Compound	System	Method	Remark	Length of the new O-Ta bond in the product [Å]
amorphous Ta2O5 with 4.7×10¹⁴ OH/cm²	reaction C6H6N* + H2O → aniline + OH* at a full inhibitor layer of aniline (bound by aniline + OH* → C6H6N* + H2O; 3.9 per nm²), 1.27 nm² supercell	r²SCAN+rVV10	one patch of a glass that a learned potential made; the slab has a lower form	1.88